Simulation summary

Ge2AsP [Cm], atomically thin sheet, 2L
functional: PBE+D3
remark: doubtful
ionization energy: 4.70 eV

quartz-type germanium dioxide(0001), slab thickness = 5.7 Å
functional: WC
ionization energy: 8.11 eV